Computed values

the Σ5 (210)[001] symmetric tilt grain boundary in β-Sn / r²SCAN (remark: r2SCAN puts another bulk phase lower) / shortest Sn-Sn distance: 3.02 Å